Fe9Al2Zn (P-3m1) | GGA-PBEsol | energy relative to the composition-weighted average of Fe<sub>3</sub>Zn and Fe<sub>3</sub>Al in their Pm-3m forms: -1.161 meV atom⁻¹ | Poisson's ratio ν<sub>H</sub> in the Hill approximation: 0.355 | v<sub>L</sub> (polycrystal): 5.721 km s⁻¹ | transverse elastic wave velocity in the polycrystal: 2.709 km s⁻¹ | Debye temperature from elastic wave velocities: 401.1 K